crystal; case; functional; remark; segregation energy from a substitutional site in bulk Ru (negative if bound) (most stable site) [eV]
Mn at the coincidence boundary between Ru (0001) and trigonal α-quartz SiO2 (0001) terminated by O; interfacial solute density of one atom per 0.82 nm², 13:4 surface cells in coincidence at 13.9°, SiO2 side strained by -0.9% and -0.9%; PBEsol; "not checked against measurements; an idealized interface, with no sites tried inside the SiO2"; -0.95